First-principles data

When AlB3N2P2 in Cm is calculated with evGW0@r2SCAN, the onset of strong absorption (10 per μm) is 3.620 eV, the reflectance at 589 nm is 19.93 %, the refractive index at 589 nm is 2.613, the extinction coefficient at 589 nm is 0.000, the refractive index at 193 nm is 2.647 and the extinction coefficient at 193 nm is 1.329. When the (001) surface of LaZnGa3 in P21/m (11.4 Å film) is calculated with DFT-PBEsol, the mean distance to the nearest neighbour is 2.615 Å, the distance between the film's outermost nuclei is 9.993 Å and the shortest distance between two atoms is 2.420 Å. We ran DFT-PBEsol on a Ge-for-Si substitution (next to 6 Hf, 2 Pd and 1 Si) in Hf3Pd4Si4 in Immm (25% Ge substitution) and found that its density of states within about 0.4 eV of the Fermi level is 0.323 states/eV per atom. We ran hybrid DFT (HSE06) on Sc2Ge in P4/nmm and found that its calculated band gap is 0.00 eV. When a neutral S vacancy (site 2 of 3) in Zr2TiS6 in P-3m1 (36-atom cell, from the pure elements) is calculated with BEEF-vdW (remark: doubtful: it includes the strain energy of another functional's geometry), the formation energy is 3.37 eV. We ran DFT (r2SCAN) on Sc2Ge2O7 in P21/c and found that its hole mass (harmonic mean over directions) is 1.512 m_e. When LuO2 in C2/m is calculated with DFT-PBEsol, the shear modulus (Hill average) is 75.88 GPa, the Young's modulus (Hill average) is 198.3 GPa, the Poisson's ratio (Hill average) is 0.307, the longitudinal speed of sound in a polycrystal is 5.328 km/s, the transverse speed of sound in a polycrystal is 2.813 km/s and the elastic Debye temperature is 409.6 K. When a freestanding sheet of MnS2 in P-3m1 (number of layers: 2) is calculated with SCAN+rVV10, the electron affinity is 5.55 eV. We ran rVV10 on a freestanding sheet of As2Se3 in P-3m1 (number of layers: 3) and found that its electron affinity is 5.00 eV. We ran DFT (r2SCAN) on a Ru-for-Sn substitution in SrSnO3 in Imma (1 of 6 replaced) (remark: doubtful) and found that its calculated widest gap near the Fermi level is 0.820 eV. In experiments on undoped SrSnO3 (Pnma), the band gap is 3.93 eV. We ran PBEsol+DMFT on a (110)-oriented surface of NbWO4 in I41md (7.3 Å slab) and found that its largest lasting moment of a d shell in the paramagnet is 0.044 μB, its largest instantaneous moment of a d shell is 1.454 μB and its mass enhancement of the quasiparticles is 1.018. When a neutral As vacancy (site 2 of 2) in TaNbAsP in Pc (32-atom simulation cell, with respect to the elemental phases) is calculated with DFT-PBEsol, the formation energy is 3.93 eV.